Simulation summary

Calculations on Co₄Si₃Zn in R3 with r²SCAN yield a total magnetic moment per atom of 0.27 μB/atom.
With r²SCAN, we obtain for a (001)-oriented surface of AlCo₈ in I4/mmm (3.5 Å film) an average nearest-neighbor distance of 2.429 angstrom, a z_max − z_min of the slab's atomic positions of 2.146 angstrom and a shortest nearest-neighbor distance of 2.406 angstrom.
Calculations on the (10-10) surface of SnGe in P63mc (3.7 Å film, hydrogen-capped) with LDA yield a conduction band minimum below the vacuum level of 3.71 eV.
With r²SCAN, we obtain for germanium at the platinum position in L12 MnPt₃ (1 in 24) a cell length a of 3.910 angstrom, an average of the 12 shortest interatomic distances from the doping site of 2.753 angstrom and an atomic volume change ΔΩ/Ω_0 of 0.084 %.